Within HSE06 on r²SCAN+rVV10 geometries, a slab model of the monoclinic Hf0.5Zr0.5O2 (001) surface (P21/c, free-standing, 8 cation layers) (Hf and Zr in alternate planes, bare) (remark: not checked against measurements; the k-mesh can miss a band edge) is found to have an electron affinity from the bulk band edge for the surface with the higher vacuum level of 3.05 eV and an electron affinity E_vac − EC (bulk EC, lower of the two faces' vacuum levels) of 2.88 eV.
Within r²SCAN+rVV10, a freestanding polar orthorhombic (Pmn2_1) HfO2 (110) slab with 5 cation layers (indexed on a 3.4 × 5.1 × 3.8 Å cell, bare) (remark: not checked against measurements; the k-mesh can miss a band edge) is found to have a mean electron affinity χ of the two faces, referenced to the bulk conduction band minimum of 2.91 eV.
a slab model of the monoclinic ZrO2 (110) surface (P21/c, free-standing, 4 cation layers) (bare) was studied in HSE06 on r²SCAN+rVV10 geometries (remark: not checked against measurements; the k-mesh can miss a band edge), where its mean electron affinity χ of the two faces, referenced to the bulk conduction band minimum equals 1.60 eV.